Calculated properties

When MnO(OH) (monoclinic, P21/c) is measured, the formation enthalpy is -577 kJ/mol, or -1.5 eV/atom (298 K). MnO(OH) [Pmn2<sub>1</sub>] was studied in r2SCAN+rVV10, where its energy of formation equals -1.75 eV/atom.